Calculated properties

rev-vdW-DF2 gives the reaction Mo(PhMe)2* → Mo(cyclo[C(CH2)CHCHCHCHCH])(PhMe)* + H* on Mo(110) precovered with 9.1 O per nm² (1.75 nm² surface supercell) (remark: this method missed its lab check on clean surfaces' barriers; includes a transfer of charge that depends on the cell, and is probably overstated; the barrier may be too high, as the path starts above the reactants' lowest state; the layer rearranges into a higher form than its reference, and a lower one may exist) an activation barrier relative to the adsorbed reactant of 1.14 eV.
r²SCAN+rVV10//rev-vdW-DF2 predicts that the reaction CH3OH* → CH3* + OH* on Ir(111) precovered with 2.9 CH2CHCH2 per nm² (1.03 nm² cell) (remark: the same calculation in rev-vdW-DF2 missed its lab check on clean surfaces' barriers; the program warned about an electronic state; a lower path, on which other bonds change too, may exist) has an activation barrier relative to the adsorbed reactant of 1.95 eV, a transition-state energy relative to the separately adsorbed products of 2.31 eV and an apparent activation energy relative to the gas-phase reactant of 1.34 eV.
optB88-vdW//rev-vdW-DF2 gives the dissociation of adsorbed CH3CH2OH into adsorbed CH2CH2OH and H on C2H5-precovered Ru(0001) (4.9 C2H5 per nm²) (1.02 nm² surface supercell) (remark: the same calculation in rev-vdW-DF2 missed its lab check on clean surfaces' barriers; the layer has a lower arrangement that the search missed; the search may have missed a lower arrangement of the layer) an activation barrier relative to the adsorbed reactant of 1.06 eV, a transition-state energy relative to the separately adsorbed products of 0.86 eV, an apparent activation energy relative to the gas-phase reactant of 0.36 eV and a change in transition-state energy from the clean surface, with both energies relative to the gas of 0.53 eV.
RPBE//rev-vdW-DF2 gives the reaction Rh(cod)(Cp)* → Rh(cod)* + (Cp)* on Rh(211) precovered with 7.9 O per nm² (1.78 nm² cell, cod: 1,5-cyclooctadiene) (remark: the surface itself rearranges; the layer rearranges into a higher form than its reference, and a lower one may exist; an adsorbate's ring lies on the surface, and has nearly left its metal; the reactant is unbound in this method, so this means little; the top lies below the separated reactants or products) an activation barrier relative to the adsorbed reactant of -0.42 eV.
r²SCAN+rVV10//rev-vdW-DF2 gives surface decomposition of AlH2I* to AlH2* + I* on the Al termination of NiAl(100) (remark: the same calculation in rev-vdW-DF2 missed its lab check) an activation barrier relative to the adsorbed reactant of 0.12 eV and an apparent activation energy relative to the gas-phase reactant of -3.05 eV.